DFT results

At the HSE06@PBE level, antifluorite Na2Se (Fm-3m) shows a calculated bandgap energy of 2.96 eV.